Computed values

1. In (Fm-3m), (001) surface, 21.6 Å film: PW91 (remark: doubtful) average DOS within approximately ±0.2 eV of the Fermi level 0.485 states/eV per atom
2. CoNi2Al3 (Cmmm, #65): DFT (PBE) average DOS within approximately ±0.2 eV of the Fermi level 0.582 states/eV per atom, spin polarisation of the electronic states near the Fermi level -3.23 %, highest spin moment of any atom 0.256 μ_B
3. Ti2SeS (11-20) (P-6m2, #187), 11.5 Å thick layer: vdW-DF-cx average DOS within approximately ±0.2 eV of the Fermi level 0.761 states/eV per atom
4. SmPtSi3 (I4mm, #107): DFT (PBE) average DOS within approximately ±0.2 eV of the Fermi level 1.774 states/eV per atom, spin polarisation of the electronic states near the Fermi level 83.40 %, highest spin moment of any atom 5.391 μ_B
5. 4H-NbSe2 (P-6m2), sheet, 4 layers: LDA+SOC average DOS within approximately ±0.2 eV of the Fermi level 0.926 states/eV per atom
6. fcc Sn: DFT-LDA average DOS within approximately ±0.2 eV of the Fermi level 0.525 states/eV per atom, mean Fermi speed 15.01 10⁵ m/s
7. MoP2 (100) (C2/m, #12), 3.7 Å thick layer: DFT-LDA average DOS within approximately ±0.2 eV of the Fermi level 0.578 states/eV per atom
8. Nb2C (10-10) (P-3m1, #164), 10.9 Å thick layer: DFT (PBE) average DOS within approximately ±0.2 eV of the Fermi level 0.695 states/eV per atom
9. epsilon-Ag3Sn (001) (Pmmn, #59), 10.5 Å thick layer: optB88-vdW average DOS within approximately ±0.2 eV of the Fermi level 0.308 states/eV per atom
10. Pd2GeSi (100) (Pmn2_1, #31), 7.0 Å thick layer: DFT (PBE) average DOS within approximately ±0.2 eV of the Fermi level 0.354 states/eV per atom
11. rock-salt TiN (Fm-3m), (110) surface, 9.0 Å film: DFT (PBEsol) average DOS within approximately ±0.2 eV of the Fermi level 0.401 states/eV per atom
12. VS2 (P-3m1, #164), isolated sheet, 4 monolayers: LDA (VWN) average DOS within approximately ±0.2 eV of the Fermi level 0.679 states/eV per atom